According to r²SCAN, the (001) facet of Ca2O9V2 [C2/c, no. 15] (terminated by O over O) has an energy of filled surface states above the top of the valence band of 0.18 eV, an unoccupied surface-state depth (Ec − Ess) of 0.40 eV and a half the trace of the surface stress tensor (tensile positive) of 0.5 N/m.